Q: What does PBEsol give for Cl on Ti sites of the (113) twin boundary in the C54 polymorph of TiSi$_2$ (1.4 solute atoms per nm², with a the shortest axis and c the longest) (remark: not checked against measurements)?
A: The segregation energy from the same sort of site in bulk TiSi2 (negative if bound) (most stable site) is -2.83 eV.